First-principles data

Compound	Symmetry	Method	Remark	Energy of mixing from Ba2CaWO6 and Pb2CaWO6 in the I4/m structure [meV/atom]
BaPbCaWO<sub>6</sub>	I-4, #82	r²SCAN	doubtful: the cell and its end members may not have kept one structure	2.312